[DFT (PBEsol)] monoclinic HfO₂ (P21/c) alloyed with Y and V at 6.25% and 6.25% of the metal sites, respectively, stress-free, one quasi-random Hf28Y2V2O64 cell (remark: not checked against measurements): mean optical permittivity = 5.22